According to r2SCAN + transition-state theory, H_i in a-In-Zn-O (In:Zn = 1:1) (N = 162 atoms, sample 5) (remark: a learned potential made the glass; the activation energy is too high, to judge by measurements) has a log10 D (cm²/s) at 100 °C, q = +1 of -18.5, a log10 D (cm²/s) at 200 °C, q = +1 of -14.8, a log10 D (cm²/s) at 300 °C, q = +1 of -12.4 and a log10 D (cm²/s) at 400 °C, q = +1 of -10.7.
According to LC-ωPBE-D3(BJ)/SMD//B3LYP-D4 with no outer waters and a literature proton hydration energy, the aqueous equilibrium [WO2F(OH)2(H2O)]⁻ ⇌ [WO3F(OH)]²⁻ + H2O + H⁺ (remark: the same calculation in ωB97M-V/SMD missed its lab check; the method's mean absolute error on like measurements is 4.1 log units) has a negative base-10 logarithm of the acid dissociation constant at 25 °C of 11.5.
At the r²SCAN level, B bound to a monovacancy in Mo (molybdenum) [Im-3m] (B coordinated by 13 Mo, vacancy formation energy included, relative to α-rhombohedral boron) (remark: not checked against measurements) shows a solution energy E_sol excluding zero-point energy of 2.12 eV.
According to HSE06, interstitial hydrogen in amorphous InGaZnO4 quenched at 3 K/ps (N = 168 atoms, sample 2) (remark: a learned potential made the glass; the activation energy is too high, to judge by measurements) has a long-range diffusion barrier relative to the most stable site, q = +1 of 1.45 eV.